Simulation summary

monoclinic magnesium beryllium selenide MgBe2Se3(010) (space group Cc), 11.5 Å thick layer; HSEsol; electron affinity: 2.77 eV
ScBi2SbSe6 (space group Cm), sheet, 2 layers; r2SCAN+D3(BJ) (remark: doubtful); electron affinity: 5.20 eV
orthorhombic cesium aluminum selenide CsAlSe2(110) (space group Ama2), 13.8 Å thick layer; PBEsol; electron affinity: 2.68 eV
Ba2ZnBi2 (space group Cmc21), (100) surface, 7.3 Å film; EV93; electron affinity: 2.46 eV
monoclinic SrAuSbTe3(010) (space group P2_1/m), 6.6 Å thick layer; mTASK; electron affinity: 3.07 eV
calcium hydride iodide (CaHI), strontium-for-calcium substitution in a sheet, 12.5% Sr doping; SCAN; electron affinity: 2.48 eV
SrPb2Te3 (space group P-3m1), (11-20) surface, 4.6 Å film; HSE06; electron affinity: 2.60 eV
triclinic cesium sulfide CsS3(010) (space group P-1), 9.1 Å thick layer; HSE06; electron affinity: 1.96 eV